Relaxed structures from a DFT study of Sb on Ga's site in GaAs (F-43m)

They can include metastable forms and reference structures, such as a clean host or a free molecule. Learned potentials proposed many of the starting structures, and made any amorphous part.

A periodic cell (As128Ga127Sb, charge +2), relaxed in DD-r2SCAN (8.6% exact exchange):
256
Lattice="-11.3151 11.3151 11.3151 11.3151 -11.3151 11.3151 11.3151 11.3151 -11.3151" pbc="T T T"
Ga 11.259 8.433 -8.433
Ga 8.432 11.26 -8.433
As 7.066 7.066 -7.066
As 12.737 7.062 -7.062
As 7.061 12.738 -7.062
As 9.896 9.896 -7.045
Ga 5.65 5.651 -5.651
Ga 11.306 5.648 -5.648
Ga 8.47 8.47 -5.636
Ga 5.648 11.306 -5.648
As 7.073 4.242 -4.242
As 12.729 4.242 -4.242
As 4.242 7.073 -4.242
As 9.9 7.068 -4.236
As 7.068 9.9 -4.236
As 4.241 12.729 -4.242
Ga 5.67 2.826 -2.826
Ga 11.312 2.828 -2.828
Ga 16.951 2.845 -2.845
Ga 2.826 5.67 -2.826
Ga 8.484 5.653 -2.822
Ga 14.137 5.661 -2.83
Ga 5.653 8.485 -2.822
Ga 11.311 8.484 -2.821
Ga 2.828 11.313 -2.828
Ga 8.484 11.311 -2.821
Ga 5.661 14.137 -2.83
Ga 2.845 16.951 -2.845
As 1.505 1.505 -1.505
As 7.081 1.415 -1.415
As 12.726 1.415 -1.415
As 18.359 1.419 -1.419
As 9.902 4.243 -1.413
As 15.551 4.247 -1.415
As 4.253 4.253 -1.423
As 1.415 7.082 -1.415
As 7.073 7.073 -1.414
As 12.728 7.072 -1.413
As 4.242 9.902 -1.413
As 9.9 9.9 -1.412
As 1.414 12.727 -1.415
As 7.072 12.728 -1.413
As 4.247 15.551 -1.415
As 1.418 18.36 -1.419
Sb -0.001 0 0
Ga 5.684 0 0
Ga 11.315 0 0
Ga 16.945 0 0
Ga 8.494 2.831 0.004
Ga 14.136 2.831 -0.003
Ga 0 5.684 0
Ga 5.666 5.667 0.009
Ga 11.315 5.657 0
Ga 2.83 8.494 0.004
Ga 8.486 8.487 0.002
Ga 0 11.315 0
Ga 5.657 11.315 0
Ga 2.83 14.136 -0.003
Ga 0 16.946 0
Ga 2.882 2.882 0.055
As 7.081 -1.415 1.415
As 12.726 -1.415 1.415
As 18.359 -1.419 1.419
As 4.27 1.419 1.419
As 9.903 1.415 1.415
As 15.548 1.415 1.415
As 7.078 4.247 1.415
As 12.727 4.243 1.413
As 1.418 4.27 1.419
As -1.416 7.082 1.415
As 4.247 7.079 1.415
As 9.901 7.072 1.413
As 1.414 9.903 1.415
As 7.072 9.902 1.413
As -1.415 12.727 1.415
As 4.242 12.728 1.413
As 1.415 15.548 1.415
As -1.419 18.36 1.419
As 1.505 -1.505 1.505
As -1.506 1.505 1.505
Ga 5.67 -2.826 2.826
Ga 11.312 -2.828 2.828
Ga 16.951 -2.845 2.845
Ga 8.494 0.003 2.831
Ga 14.136 -0.004 2.831
Ga 5.678 2.845 2.845
Ga 11.317 2.828 2.828
Ga 16.959 2.826 2.826
Ga -2.827 5.67 2.826
Ga 2.845 5.679 2.845
Ga 8.492 5.661 2.83
Ga 14.145 5.653 2.823
Ga 0.003 8.494 2.831
Ga 5.661 8.492 2.83
Ga 11.318 8.484 2.821
Ga -2.829 11.313 2.828
Ga 2.828 11.317 2.828
Ga 8.484 11.318 2.821
Ga -0.004 14.136 2.831
Ga 5.653 14.145 2.822
Ga -2.846 16.951 2.845
Ga 2.826 16.96 2.826
Ga 2.882 0.055 2.882
Ga 0.054 2.882 2.882
As 7.073 -4.242 4.242
As 12.729 -4.242 4.242
As 9.902 -1.413 4.243
As 15.551 -1.415 4.247
As 7.078 1.415 4.247
As 12.727 1.413 4.243
As 4.248 4.249 4.249
As 9.9 4.242 4.242
As 15.557 4.242 4.242
As -4.243 7.073 4.242
As 1.414 7.079 4.247
As 7.072 7.073 4.242
As 12.729 7.068 4.236
As -1.414 9.902 4.243
As 4.241 9.901 4.242
As 9.899 9.9 4.233
As -4.242 12.729 4.242
As 1.413 12.728 4.243
As 7.068 12.73 4.236
As -1.415 15.551 4.247
As 4.242 15.557 4.242
As 4.253 -1.423 4.253
As 1.418 1.419 4.27
As -1.423 4.253 4.253
Ga 11.306 -5.648 5.648
Ga 11.323 5.648 5.648
Ga 8.488 8.489 5.645
Ga -5.649 11.306 5.648
Ga 5.648 11.323 5.648
Ga 5.65 -5.651 5.651
Ga 2.826 -2.826 5.67
Ga 8.484 -2.823 5.654
Ga 14.137 -2.83 5.662
Ga 0 0 5.684
Ga 5.667 0.008 5.667
Ga 11.315 0 5.658
Ga -2.827 2.826 5.67
Ga 2.845 2.845 5.679
Ga 8.492 2.83 5.662
Ga 14.145 2.822 5.654
Ga -5.651 5.651 5.651
Ga 0.008 5.667 5.667
Ga 5.664 5.664 5.664
Ga -2.823 8.485 5.654
Ga 2.83 8.492 5.662
Ga 0 11.315 5.658
Ga -2.831 14.137 5.662
Ga 2.822 14.145 5.654
As 7.066 -7.066 7.066
As 12.737 -7.062 7.062
As 4.242 -4.242 7.073
As 9.9 -4.236 7.068
As 1.415 -1.415 7.082
As 7.073 -1.414 7.073
As 12.728 -1.413 7.072
As -1.416 1.415 7.082
As 4.247 1.415 7.079
As 9.901 1.413 7.072
As -4.243 4.242 7.073
As 1.414 4.247 7.079
As 7.072 4.242 7.073
As 12.729 4.236 7.068
As -7.067 7.066 7.066
As -1.415 7.073 7.073
As 4.242 7.073 7.073
As 9.892 7.062 7.062
As -4.237 9.9 7.068
As 1.412 9.902 7.072
As 7.061 9.892 7.062
As -7.062 12.738 7.062
As -1.413 12.728 7.072
As 4.236 12.73 7.068
Ga 11.26 -8.433 8.433
Ga 11.37 8.433 8.433
Ga -8.433 11.26 8.433
Ga 8.433 11.37 8.433
Ga 8.47 -5.636 8.47
Ga 5.653 -2.823 8.485
Ga 11.311 -2.821 8.484
Ga 2.83 0.003 8.494
Ga 8.486 0.002 8.487
Ga 0.003 2.831 8.494
Ga 5.661 2.83 8.493
Ga 11.318 2.821 8.484
Ga 8.488 5.645 8.489
Ga -2.823 5.653 8.485
Ga 2.83 5.661 8.493
Ga -5.637 8.47 8.47
Ga 0.002 8.487 8.487
Ga 5.644 8.489 8.489
Ga -2.821 11.311 8.484
Ga 2.821 11.318 8.484
As 9.81 9.81 9.81
As 9.896 -7.045 9.896
As 7.068 -4.236 9.9
As 4.242 -1.413 9.902
As 9.9 -1.412 9.9
As 1.414 1.415 9.904
As 7.072 1.413 9.902
As -1.414 4.243 9.902
As 4.241 4.242 9.901
As 9.899 4.233 9.9
As -4.237 7.068 9.9
As 1.412 7.072 9.902
As 7.061 7.062 9.892
As -7.045 9.896 9.896
As -1.412 9.9 9.9
As 4.233 9.9 9.9
Ga 8.432 -8.433 11.26
Ga 5.648 -5.648 11.307
Ga 2.828 -2.828 11.313
Ga 8.484 -2.821 11.312
Ga 0 0 11.315
Ga 5.657 0 11.315
Ga -2.829 2.828 11.313
Ga 2.828 2.828 11.317
Ga 8.484 2.821 11.319
Ga -5.649 5.648 11.307
Ga 5.648 5.648 11.324
Ga 0 5.657 11.315
Ga -8.433 8.433 11.26
Ga -2.822 8.484 11.312
Ga 2.821 8.484 11.319
Ga 8.432 8.433 11.37
As 7.061 -7.062 12.738
As 4.241 -4.242 12.729
As 1.414 -1.415 12.727
As 7.072 -1.413 12.728
As -1.415 1.415 12.727
As 4.242 1.413 12.728
As -4.242 4.242 12.729
As 1.413 4.243 12.728
As 7.068 4.236 12.73
As -7.062 7.062 12.738
As -1.413 7.072 12.728
As 4.236 7.068 12.73
Ga 5.661 -2.83 14.138
Ga 2.83 -0.004 14.136
Ga -0.004 2.831 14.136
Ga 5.653 2.822 14.145
Ga -2.831 5.661 14.138
Ga 2.822 5.653 14.145
As 1.415 1.415 15.548
As 4.247 -1.415 15.551
As -1.415 4.247 15.551
As 4.242 4.242 15.557
Ga 0 0 16.946
Ga 2.845 -2.845 16.951
Ga -2.846 2.845 16.951
Ga 2.826 2.826 16.96
As 1.418 -1.419 18.36
As -1.419 1.419 18.36

A periodic cell (As128Ga127Sb, charge +1, net moment 1 μB), relaxed in DD-r2SCAN (8.6% exact exchange):
256
Lattice="-11.3151 11.3151 11.3151 11.3151 -11.3151 11.3151 11.3151 11.3151 -11.3151" pbc="T T T"
Ga 11.286 8.433 -8.433
Ga 8.432 11.288 -8.432
As 7.069 7.07 -7.069
As 9.898 9.899 -7.056
As 12.735 7.048 -7.047
As 7.046 12.736 -7.047
Ga 5.654 5.655 -5.654
Ga 11.31 5.641 -5.64
Ga 8.477 8.478 -5.645
Ga 5.639 11.311 -5.64
As 7.074 4.245 -4.244
As 12.729 4.235 -4.234
As 4.243 7.076 -4.244
As 9.9 7.069 -4.239
As 7.068 9.901 -4.239
As 4.233 12.73 -4.234
Ga 5.667 2.83 -2.829
Ga 11.313 2.824 -2.823
Ga 16.96 2.838 -2.837
Ga 2.829 5.668 -2.829
Ga 8.486 5.657 -2.824
Ga 14.139 5.658 -2.827
Ga 5.656 8.487 -2.824
Ga 11.312 8.485 -2.824
Ga 2.822 11.314 -2.823
Ga 8.484 11.313 -2.824
Ga 5.657 14.14 -2.827
Ga 2.836 16.961 -2.837
As 1.547 1.548 -1.546
As 7.076 1.416 -1.415
As 12.728 1.412 -1.412
As 18.371 1.417 -1.416
As 9.901 4.243 -1.413
As 15.553 4.246 -1.413
As 4.266 4.268 -1.421
As 1.414 7.077 -1.415
As 7.08 7.081 -1.414
As 12.727 7.072 -1.413
As 4.242 9.902 -1.413
As 9.902 9.903 -1.413
As 1.411 12.729 -1.412
As 7.071 12.728 -1.413
As 4.245 15.554 -1.413
As 1.415 18.372 -1.416
Ga 5.673 0 0
Ga 11.314 0 0
Ga 16.956 0 0.001
Sb 22.628 0 0
Ga 8.489 2.83 0.002
Ga 14.139 2.83 -0.001
Ga 2.882 2.883 0.029
Ga -0.001 5.674 0.001
Ga 5.674 5.675 0.005
Ga 11.314 5.658 0
Ga 2.829 8.49 0.002
Ga 8.49 8.492 0.002
Ga -0.001 11.315 0
Ga 5.656 11.315 0.001
Ga 2.829 14.14 -0.001
Ga -0.001 16.957 0
As 7.076 -1.415 1.416
As 12.728 -1.412 1.413
As 18.371 -1.417 1.417
As 4.257 1.417 1.417
As 9.9 1.412 1.412
As 15.552 1.416 1.416
As 7.075 4.246 1.414
As 12.728 4.243 1.414
As 1.415 4.258 1.417
As -1.417 7.077 1.416
As 4.245 7.076 1.414
As 9.901 7.072 1.414
As 1.411 9.901 1.413
As 7.071 9.902 1.414
As -1.413 12.729 1.413
As 4.242 12.729 1.414
As 1.414 15.553 1.416
As -1.418 18.372 1.417
As 1.546 -1.546 1.547
As -1.549 1.549 1.55
Ga 5.667 -2.83 2.83
Ga 11.313 -2.824 2.824
Ga 16.96 -2.838 2.838
Ga 8.489 0.002 2.83
Ga 14.139 -0.002 2.831
Ga 5.669 2.838 2.838
Ga 11.316 2.823 2.824
Ga 16.961 2.83 2.83
Ga -2.831 5.668 2.83
Ga 2.836 5.67 2.838
Ga 8.489 5.658 2.828
Ga 14.142 5.657 2.826
Ga 0.001 8.49 2.831
Ga 5.657 8.49 2.828
Ga 11.316 8.485 2.826
Ga -2.825 11.314 2.824
Ga 2.822 11.317 2.824
Ga 8.484 11.317 2.826
Ga -0.003 14.14 2.831
Ga 5.656 14.143 2.826
Ga -2.839 16.961 2.838
Ga 2.828 16.963 2.83
Ga 2.881 0.028 2.883
Ga 0.027 2.883 2.884
As 7.075 -4.244 4.245
As 12.729 -4.235 4.235
As 9.901 -1.413 4.243
As 15.553 -1.414 4.246
As 7.075 1.414 4.246
As 12.728 1.413 4.243
As 4.244 4.245 4.246
As 9.899 4.234 4.234
As 15.554 4.244 4.245
As -4.245 7.076 4.245
As 1.413 7.076 4.246
As 7.069 7.071 4.24
As 12.728 7.069 4.24
As -1.414 9.902 4.243
As 4.233 9.9 4.235
As 9.898 9.9 4.238
As -4.235 12.73 4.235
As 1.412 12.729 4.243
As 7.068 12.729 4.24
As -1.415 15.554 4.246
As 4.243 15.555 4.245
As 4.266 -1.421 4.268
As 1.416 1.417 4.259
As -1.423 4.268 4.268
Ga 11.31 -5.64 5.641
Ga 11.318 5.64 5.64
Ga 8.484 8.485 5.648
Ga -5.641 11.311 5.641
Ga 5.639 11.319 5.641
Ga 5.654 -5.655 5.655
Ga 2.829 -2.829 5.668
Ga 8.486 -2.825 5.657
Ga 14.139 -2.828 5.659
Ga -0.001 0 5.674
Ga 5.674 0.004 5.675
Ga 11.314 0 5.658
Ga -2.831 2.83 5.669
Ga 2.837 2.837 5.67
Ga 8.489 2.828 5.659
Ga 14.142 2.825 5.657
Ga -5.656 5.655 5.655
Ga 0.003 5.675 5.676
Ga 5.659 5.66 5.661
Ga -2.826 8.487 5.657
Ga 2.827 8.49 5.659
Ga -0.001 11.315 5.658
Ga -2.829 14.14 5.659
Ga 2.824 14.143 5.657
As 12.735 -7.048 7.048
As 9.892 7.047 7.047
As 7.046 9.894 7.048
As -7.049 12.736 7.048
As 7.069 -7.069 7.07
As 4.243 -4.244 7.076
As 9.9 -4.239 7.07
As 1.415 -1.416 7.078
As 7.08 -1.415 7.081
As 12.727 -1.414 7.073
As -1.416 1.415 7.078
As 4.245 1.414 7.076
As 9.901 1.414 7.073
As -4.245 4.244 7.076
As 1.413 4.246 7.077
As 7.07 4.239 7.071
As 12.728 4.239 7.07
As -7.07 7.07 7.07
As -1.416 7.081 7.081
As 4.238 7.071 7.071
As -4.24 9.901 7.07
As 1.413 9.902 7.073
As -1.415 12.729 7.073
As 4.238 12.729 7.07
Ga 11.287 -8.433 8.434
Ga 11.341 8.432 8.432
Ga -8.434 11.287 8.433
Ga 8.431 11.342 8.433
Ga 8.477 -5.645 8.478
Ga 5.656 -2.825 8.488
Ga 11.312 -2.825 8.485
Ga 2.829 0.002 8.491
Ga 8.49 0.002 8.492
Ga 0.001 2.83 8.491
Ga 5.657 2.828 8.49
Ga 11.316 2.825 8.485
Ga 8.484 5.647 8.486
Ga -2.826 5.657 8.488
Ga 2.827 5.658 8.491
Ga -5.646 8.478 8.478
Ga 0.001 8.492 8.492
Ga 5.646 8.485 8.486
Ga -2.826 11.313 8.485
Ga 2.824 11.317 8.485
As 9.765 9.765 9.766
As 9.898 -7.057 9.899
As 7.068 -4.239 9.902
As 4.242 -1.413 9.902
As 9.902 -1.414 9.903
As 1.411 1.412 9.902
As 7.071 1.413 9.902
As -1.414 4.243 9.902
As 4.233 4.234 9.901
As 9.898 4.238 9.9
As 7.046 7.047 9.894
As -4.24 7.069 9.902
As 1.413 7.072 9.902
As -7.058 9.899 9.899
As -1.415 9.903 9.903
As 4.237 9.9 9.9
Ga 8.432 -8.433 11.288
Ga 5.639 -5.64 11.312
Ga 2.823 -2.824 11.314
Ga 8.484 -2.825 11.314
Ga -0.001 0 11.316
Ga 5.656 0 11.316
Ga -2.825 2.824 11.314
Ga 2.822 2.823 11.317
Ga 8.484 2.825 11.317
Ga -5.642 5.641 11.312
Ga 5.639 5.64 11.319
Ga -0.001 5.657 11.316
Ga -8.434 8.433 11.288
Ga 8.431 8.432 11.343
Ga -2.826 8.485 11.314
Ga 2.824 8.485 11.317
As 7.047 -7.047 12.737
As 4.233 -4.234 12.73
As 1.411 -1.412 12.73
As 7.071 -1.414 12.729
As -1.413 1.412 12.73
As 4.242 1.413 12.729
As -4.236 4.235 12.73
As 1.412 4.243 12.729
As 7.068 4.239 12.729
As -7.049 7.048 12.737
As -1.415 7.072 12.729
As 4.238 7.069 12.73
Ga 5.657 -2.828 14.141
Ga 2.829 -0.002 14.141
Ga -0.003 2.83 14.141
Ga 5.656 2.825 14.144
Ga -2.829 5.658 14.141
Ga 2.824 5.657 14.144
As 4.245 -1.414 15.555
As 1.414 1.416 15.554
As -1.415 4.246 15.555
As 4.243 4.244 15.555
Ga 2.836 -2.837 16.961
Ga -0.001 0 16.957
Ga -2.839 2.838 16.961
Ga 2.828 2.83 16.963
As 1.415 -1.416 18.373
As -1.418 1.417 18.373

A periodic cell (As128Ga127Sb), relaxed in DD-r2SCAN (8.6% exact exchange):
256
Lattice="-11.3151 11.3151 11.3151 11.3151 -11.3151 11.3151 11.3151 11.3151 -11.3151" pbc="T T T"
Ga 11.311 8.433 -8.432
Ga 8.432 11.311 -8.432
As 7.072 7.072 -7.072
As 9.9 9.9 -7.067
As 12.734 7.036 -7.035
As 7.035 12.734 -7.035
Ga 5.657 5.658 -5.658
Ga 8.483 8.484 -5.653
Ga 11.314 5.633 -5.633
Ga 5.633 11.315 -5.633
As 7.077 4.246 -4.246
As 12.729 4.228 -4.227
As 4.245 7.077 -4.246
As 9.901 7.07 -4.241
As 7.069 9.901 -4.241
As 4.227 12.73 -4.227
Ga 5.664 2.832 -2.832
Ga 11.314 2.819 -2.819
Ga 16.968 2.831 -2.831
Ga 2.832 5.664 -2.832
Ga 8.488 5.659 -2.827
Ga 14.142 5.656 -2.826
Ga 5.659 8.489 -2.827
Ga 11.314 8.485 -2.828
Ga 2.819 11.314 -2.819
Ga 8.485 11.315 -2.828
Ga 5.655 14.142 -2.826
Ga 2.83 16.968 -2.831
As 1.58 1.581 -1.581
As 7.073 1.416 -1.416
As 12.731 1.41 -1.409
As 18.382 1.415 -1.414
As 9.9 4.242 -1.413
As 15.556 4.245 -1.413
As 4.279 4.279 -1.419
As 1.415 7.073 -1.416
As 7.087 7.087 -1.415
As 12.728 7.073 -1.414
As 4.242 9.901 -1.413
As 9.905 9.905 -1.416
As 1.409 12.731 -1.409
As 7.072 12.728 -1.414
As 4.244 15.556 -1.413
As 1.414 18.382 -1.414
Sb -0.001 0 0.001
Ga 5.663 0 0
Ga 11.315 0 0
Ga 16.966 0 0
Ga 8.486 2.83 0
Ga 14.143 2.83 0
Ga 2.881 2.882 0.004
Ga -0.001 5.664 0
Ga 5.681 5.682 0
Ga 11.315 5.658 0
Ga 2.829 8.486 0.001
Ga 8.495 8.496 0.001
Ga -0.001 11.315 0
Ga 5.657 11.315 0
Ga 2.829 14.144 0
Ga -0.001 16.966 0
As 7.073 -1.416 1.416
As 12.731 -1.41 1.41
As 18.382 -1.415 1.415
As 4.247 1.415 1.415
As 9.898 1.41 1.41
As 15.556 1.416 1.416
As 1.414 4.248 1.415
As 7.073 4.245 1.414
As 12.729 4.242 1.414
As -1.416 7.073 1.416
As 4.244 7.074 1.414
As 9.901 7.073 1.415
As 1.409 9.899 1.41
As 7.072 9.902 1.415
As -1.41 12.731 1.41
As 4.242 12.729 1.414
As 1.415 15.557 1.416
As -1.415 18.382 1.415
As 1.581 -1.581 1.581
As -1.582 1.581 1.581
Ga 5.664 -2.832 2.832
Ga 11.314 -2.819 2.819
Ga 16.968 -2.831 2.831
Ga 8.486 0 2.83
Ga 14.143 0 2.83
Ga 5.661 2.831 2.831
Ga 11.315 2.819 2.819
Ga 16.965 2.832 2.832
Ga -2.833 5.664 2.833
Ga 2.83 5.662 2.831
Ga 8.487 5.656 2.827
Ga 14.141 5.659 2.827
Ga 0 8.486 2.83
Ga 5.655 8.488 2.827
Ga 11.315 8.485 2.829
Ga -2.82 11.314 2.819
Ga 2.819 11.316 2.819
Ga 8.485 11.315 2.829
Ga -0.001 14.144 2.83
Ga 5.659 14.141 2.827
Ga -2.832 16.968 2.831
Ga 2.832 16.966 2.832
Ga 2.882 0.004 2.882
Ga 0.003 2.882 2.882
As 7.077 -4.246 4.246
As 12.729 -4.228 4.228
As 9.9 -1.413 4.243
As 15.556 -1.414 4.245
As 1.414 1.415 4.248
As 7.073 1.414 4.245
As 12.729 1.413 4.243
As 4.242 4.243 4.243
As 9.9 4.228 4.228
As 15.552 4.246 4.246
As -4.246 7.077 4.246
As 1.413 7.074 4.245
As 7.069 7.069 4.238
As 12.728 7.07 4.242
As -1.414 9.901 4.243
As 4.227 9.9 4.228
As 9.899 9.899 4.242
As -4.228 12.73 4.228
As 1.413 12.729 4.243
As 7.069 12.729 4.242
As -1.414 15.556 4.245
As 4.245 15.553 4.246
As 4.279 -1.419 4.28
As -1.42 4.279 4.28
Ga 11.314 -5.633 5.633
Ga 11.315 5.633 5.633
Ga -5.634 11.315 5.633
Ga 5.633 11.315 5.633
Ga 5.657 -5.658 5.658
Ga 2.832 -2.832 5.665
Ga 8.488 -2.827 5.66
Ga 14.142 -2.826 5.656
Ga -0.001 0 5.664
Ga 5.681 0 5.682
Ga 11.314 0 5.658
Ga -2.833 2.832 5.665
Ga 2.83 2.831 5.662
Ga 8.487 2.826 5.656
Ga 14.141 2.827 5.66
Ga -5.659 5.658 5.658
Ga 0 5.682 5.682
Ga 5.656 5.657 5.657
Ga -2.828 8.489 5.66
Ga 2.826 8.488 5.656
Ga 8.482 8.483 5.651
Ga -0.001 11.315 5.658
Ga -2.827 14.142 5.656
Ga 2.827 14.141 5.659
As 12.734 -7.036 7.036
As 9.895 7.036 7.036
As 7.035 9.896 7.036
As -7.036 12.734 7.036
As 7.072 -7.072 7.073
As 4.245 -4.246 7.078
As 9.901 -4.241 7.07
As 1.415 -1.416 7.073
As 7.087 -1.415 7.088
As 12.728 -1.414 7.073
As -1.416 1.416 7.073
As 4.244 1.414 7.074
As 9.901 1.414 7.073
As -4.246 4.246 7.078
As 1.413 4.245 7.074
As 7.069 4.238 7.069
As 12.728 4.241 7.07
As -7.073 7.072 7.072
As -1.416 7.087 7.088
As 4.237 7.069 7.069
As -4.242 9.901 7.07
As 1.414 9.902 7.073
As -1.415 12.728 7.073
As 4.241 12.729 7.07
Ga 11.31 -8.433 8.433
Ga 11.319 8.433 8.433
Ga -8.433 11.311 8.433
Ga 8.432 11.319 8.433
Ga 8.483 -5.653 8.484
Ga 5.659 -2.827 8.489
Ga 11.314 -2.829 8.486
Ga 2.829 0 8.487
Ga 8.495 0.001 8.496
Ga 0 2.83 8.487
Ga 5.655 2.826 8.488
Ga 11.315 2.829 8.486
Ga -2.828 5.659 8.489
Ga 2.826 5.656 8.488
Ga 8.482 5.651 8.483
Ga -5.654 8.484 8.484
Ga 0 8.496 8.496
Ga 5.65 8.483 8.483
Ga -2.829 11.315 8.486
Ga 2.828 11.315 8.486
As 9.734 9.734 9.735
As 9.9 -7.067 9.901
As 7.069 -4.241 9.902
As 4.242 -1.413 9.901
As 9.905 -1.416 9.906
As 1.409 1.41 9.899
As 7.072 1.414 9.902
As -1.414 4.242 9.901
As 4.227 4.228 9.9
As 9.899 4.242 9.899
As 7.035 7.036 9.896
As -4.242 7.07 9.902
As 1.414 7.073 9.902
As -7.068 9.9 9.901
As -1.417 9.905 9.906
As 4.241 9.899 9.899
Ga 8.432 -8.433 11.311
Ga 5.632 -5.633 11.315
Ga 2.819 -2.819 11.315
Ga 8.485 -2.829 11.315
Ga -0.001 0 11.315
Ga 5.657 0 11.315
Ga -2.82 2.819 11.315
Ga 2.819 2.819 11.316
Ga 8.485 2.829 11.316
Ga -5.634 5.633 11.315
Ga 5.633 5.633 11.315
Ga -0.001 5.658 11.315
Ga -8.433 8.433 11.311
Ga 8.432 8.433 11.319
Ga -2.829 8.485 11.315
Ga 2.828 8.485 11.316
As 7.035 -7.035 12.735
As 4.227 -4.228 12.73
As 1.409 -1.41 12.732
As 7.072 -1.414 12.729
As -1.41 1.41 12.732
As 4.242 1.413 12.73
As -4.228 4.228 12.73
As 1.413 4.242 12.73
As 7.069 4.241 12.729
As -7.036 7.036 12.735
As -1.415 7.073 12.729
As 4.241 7.07 12.729
Ga 5.655 -2.826 14.142
Ga 2.829 0 14.144
Ga -0.001 2.83 14.144
Ga 5.659 2.827 14.142
Ga -2.827 5.656 14.142
Ga 2.827 5.659 14.142
As 4.244 -1.414 15.557
As 1.415 1.416 15.557
As -1.414 4.245 15.557
As 4.245 4.246 15.553
Ga 2.83 -2.831 16.968
Ga -0.001 0 16.966
Ga -2.832 2.831 16.968
Ga 2.832 2.832 16.966
As 1.414 -1.415 18.382
As -1.415 1.415 18.382
